Simulation summary

the electron-induced dipolar dissociation of gaseous C3F6 into F⁻ and rearranged CF3CFCF⁺ (parent molecule: hexafluoropropene) was studied in CCSD(T)//ωB97X-D3(BJ) (remark: not checked against measurements), where its thermodynamic threshold (T = 0 K) equals 9.62 eV.
the gas-phase EI fragmentation Zn(O2CH)2 + e⁻ → [O2CH]⁺ (rearrangement ion) + Zn(O2CH) + 2e⁻ was studied in CCSD(T)//ωB97X-D3(BJ) (remark: not checked against measurements), where its thermodynamic threshold (T = 0 K) equals 12.24 eV.
Within RPBE + defect scattering theory, off-center Cl on Au's site in AuAl (P21/m) (the 2e Au site whose nearest neighbor is Al at 2.61 Å, cell with β = 92°) (remark: not checked against measurements) is found to have an isotropic average of the dilute-limit defect resistivity per at.% of 21.5 μΩ cm per at.%.
Within r2SCAN + Boltzmann transport with a constant mean free path, BLaNNi (P4/nmm, No. 129) (cell and coordinates from the r²SCAN meta-GGA) (remark: this method missed its lab check) is found to have a Hall carrier density at 295 K from the absolute value of the average Hall coefficient of 3.09 ×10²² cm⁻³ and a Hall mobility μ_H at 295 K per nanometer of mean free path of 1.68 cm²/Vs.
Within transition-state theory on optB88-vdW//r2SCAN+rVV10, the reaction [C2H3O2]* + Mo(C6H6)2 → [C2H3O2]Mo(C6H6)* + C6H6 at a full inhibitor layer of acetic acid (bound by AcOH + OH* → C2H3O2* + H2O; 5.4 per nm²), less one molecule per cell, on amorphous Al2O3 film surface with an areal OH density of 7.2/nm² (cell footprint 1.11 nm², gas pressure set to 10 Pa) (remark: not checked against measurements; a lower path may exist; a structure isn't fully relaxed; from a constrained structure, not a true saddle; one patch of a glass that a learned potential made; the constraint may raise the top; the reference layer relaxed to a lower form; the slab has a lower form; the true top may be higher; with estimated vibrations) is found to have a log10 of the reactive uptake coefficient at 250 °C of -18.7.
H⁻ formation from CF3CH=CHF by gas-phase DEA with CF3CHCF as the neutral co-product (parent molecule: (E)-1,3,3,3-tetrafluoropropene) was studied in B2GP-PLYP-D3(BJ)//ωB97X-D3(BJ) (remark: not checked against measurements), where its thermodynamic threshold (T = 0 K) equals 4.29 eV.
The etch step (*O)2SiF2 + CF2(g) → (*O)SiF2-CF2-*O (CF2 inserting into the Si-O back bond; once the site has reacted with 1 HF) on (101)-oriented SiO2 in the alpha-cristobalite phase with 4.9 surface F atoms per nm² (simulation cell of 1.63 nm²) was studied in rev-vdW-DF2//r2SCAN+rVV10 (remark: r2SCAN+rVV10 missed its lab check on barriers), where its E_act (adsorbed reactants → TS) equals 0.45 eV, its E(TS) − E(separated reactants) equals 0.26 eV, its E_a,rev equals 1.05 eV and its overall reaction barrier, taken as the greatest climb from any state to one after it equals 0.45 eV.
An O atom (bonded to 2 In and 2 Zn; 2.58 Å from the defect) at an O vacancy holding two H (charge 0; as two H on metals; the missing O was bonded to 2 In and 2 Zn; nearest metals In at 2.0 Å, Zn at 2.2 Å, In at 2.3 Å, Zn at 2.5 Å and Zn at 3.5 Å) in reduced-density amorphous InGaZnO4 (ρ = 5.53 g cm⁻³) was studied in HSE06 on r2SCAN geometries (remark: such values missed their lab check; a learned potential made the glass), where its ¹⁷O quadrupolar coupling constant C_Q equals 1.97 MHz.